DFT results

At the r²SCAN shifted to the HSE06 gap level, PdCs2F4 (space group P4/mmm) shows a refractive index at long wavelengths of 1.53, an electronic permittivity of 2.33, a refractive index at 589 nm of 1.54, a birefringence at long wavelengths of 0.028, a birefringence at 589 nm of 0.029 and a Abbe number of 52.
At the DFT-r2SCAN level, Ag6AtCl5 (space group C2/m) shows a nearest neighbours (Ag–Cl) of 2.67 Å and a nearest neighbours (Ag–At) of 3.00 Å.
At the r²SCAN+U+rVV10 level, Rb2CrBrCl3 (space group Aea2) shows a mean Bader charge (Rb) of 0.87 e, a mean Bader charge (Cr) of 1.36 e, a mean Bader charge (Br) of -0.76 e and a mean Bader charge (Cl) of -0.78 e.
According to r²SCAN+rVV10, C5H6Br2S5 (space group P-1) has a bulk modulus of 10 GPa.
According to r²SCAN+rVV10, MnSrBaSe3 (space group Pnma) has an electrons per atom (filled shells, Ba 5p) of 6.0, a band centre from the valence band top (filled shells, Ba 5p) of -12.31 eV, an electrons per atom (filled shells, Mn 3d) of 5.4, a band centre from the valence band top (filled shells, Mn 3d) of -2.54 eV, an electrons per atom (filled shells, Se 4p) of 5.3 and a band centre from the valence band top (filled shells, Se 4p) of -1.85 eV.
At the r²SCAN+rVV10 level, Y4PSe2 (space group R-3m) shows a plasma frequency of 2.49 eV, a rms Fermi velocity of 3.90 ×10⁵ m/s, a resistivity times mean free path of 33.3 ×10⁻¹⁶ Ω m², a lowest plasma frequency of 1.54 eV, a highest plasma frequency of 2.84 eV and a resistivity times mean free path along best axis of 25.6 ×10⁻¹⁶ Ω m².
According to DFT-r2SCAN, Au2Mg5 (space group C2/c) has a plasma frequency of 4.73 eV, a rms Fermi velocity of 7.63 ×10⁵ m/s, a resistivity times mean free path of 18.0 ×10⁻¹⁶ Ω m², a lowest plasma frequency of 4.20 eV, a highest plasma frequency of 5.44 eV and a resistivity times mean free path along best axis of 14.5 ×10⁻¹⁶ Ω m².
According to DFT-HSE06, GaBaF5 (space group P2_12_12_1) has a calculated band gap of 8.54 eV.
At the DFT-r2SCAN level, Li2RuTeO6 (space group Pnn2) shows a sizes of spin moments (with spin-orbit coupling, Ru) of 1.13 μB and a net spin moment (with spin-orbit coupling) of 1.99 μB per formula unit.
At the DFT-r2SCAN level, MgPb2O5 (space group Cmcm) shows a nearest neighbours (Mg–O) of 2.01 Å and a nearest neighbours (Pb–O) of 2.11 Å.
According to DFT-HSE06, Cu3Fr3Sb2 (space group R-3m) has a calculated band gap of 1.82 eV.
According to DFT-r2SCAN, NpCaS3 (space group Pnma) has a nearest neighbours (Np–S) of 2.71 Å and a nearest neighbours (Ca–S) of 2.82 Å.
According to r²SCAN+U, AlCrF6 (space group P-31c) has a volume of 10.6 Å³/atom.
According to r²SCAN+U, MoScBa2O6 (space group I4/mmm) has an electron density of states mass of 1.9 m_e, an effective density of conduction states at 300 K of 6.6e+19 per cm³, a distance to the next conduction band of its spin of 0.17 eV, a hole mass of 3.5 m_e, a hole density of states mass of 3.9 m_e and an effective density of valence states at 300 K of 1.9e+20 per cm³.
At the r²SCAN+rVV10 level, Sc4Bi2SbTe (space group P2/m) shows an electrons per atom (filled shells, Te 5p) of 4.7 and a band centre from the Fermi level (filled shells, Te 5p) of -4.39 eV.
According to r²SCAN+U, NpPb2NaBr8 (space group P2/m) has a site moments (Np) of 3.78 μB.
At the DFT-r2SCAN level, Pt2NiCo (space group P4/mmm) shows a site moments (Co) of 2.22 μB, a site moments (Ni) of 1.00 μB and a site moments (Pt) of 0.40 μB.
According to r²SCAN+rVV10 shifted to the HSE06 gap, CaAuBr4 (space group P21/c) has a calculated onset above band gap of 0.01 eV, an onset of direct absorption at 10 per μm of 1.42 eV, a direct absorption at 589 nm of 0.00 per μm and an efficiency of an ideal solar cell 0.5 μm thick by direct absorption of 20.4 %.
According to DFT-r2SCAN, LiAmC2N4 (space group P2_1/m) has a field gradient Vzz (Li) of 0.15 ×10²¹ V/m², a field gradient's asymmetry (Li) of 0.36, a quadrupole coupling size (Li) of 0.145 MHz and a highest NQR line (Li) of 0.074 MHz.
According to r²SCAN+U, CsMg4Mn6O15 (space group Im-3m) has a log moment slope with log volume of 0.32 and a hydrostatic bulk modulus of 130 GPa.
At the r²SCAN+rVV10 level, Ba5P9 (space group Fdd2) shows a mean Bader charge (Ba) of 1.34 e and a mean Bader charge (P) of -0.75 e.
According to r²SCAN+rVV10, Sn2Sr5P6 (space group Pbam) has an elastic constant (C44) of 27.6 GPa, an elastic constant (C55) of 23.0 GPa and an elastic constant (C66) of 41.6 GPa.
According to r²SCAN+rVV10, La5As4Te (space group C2/m) (remark: metallic, and in good metals electrons carry most of the heat) has a bulk over shear modulus of 1.67, a longitudinal sound speed of 4.51 km/s, a transverse sound speed of 2.60 km/s, a mean sound speed of 2.89 km/s, a Debye temperature of 276 K and a minimum lattice thermal conductivity of 0.56 W/(m K).
According to DFT-r2SCAN, Al3AgAs2Se2 (space group P-4m2) has a bulk over shear modulus of 2.43, a longitudinal sound speed of 4.86 km/s, a transverse sound speed of 2.51 km/s, a mean sound speed of 2.81 km/s, a Debye temperature of 291 K and a minimum lattice thermal conductivity of 0.66 W/(m K).